First-principles data

Crystal  Symmetry  System  Method  E_vac − E_F [eV]
calcium scandium oxide CaSc₄O₆  Cmcm, no. 63  (0 0 1) slab  r2SCAN  2.9